Calculated properties

* slab of Si(100)-(2×1) with each dimer atom capped by one Cl and 0.8 caps per nm² subsequently exchanged for F, recoil ejection of SiF from the surface, T = 0 K, supercell area 1.18 nm², one trajectory following a 8.288 eV outward normal recoil of the whole SiF species, with its Si atom 1.95 Å deeper than the topmost atom and 3 Si–Si bonds to the surface: r2SCAN molecular dynamics z(9.09 fs) − z(0) for SiF 0.52 angstrom, z(19.07 fs) − z(0) for SiF 1.02 angstrom, z(31.17 fs) − z(0) for SiF 1.51 angstrom, z(46.39 fs) − z(0) for SiF 2.01 angstrom, z(64.98 fs) − z(0) for SiF 2.56 angstrom, z(82.83 fs) − z(0) for SiF 3.03 angstrom